Computed values

We ran r²SCAN on HfZr2Cu4Si4 (space group Immm) and found that its bulk resistivity times mean free path along the axis where the product is largest is 22.9 ×10⁻¹⁶ Ω m².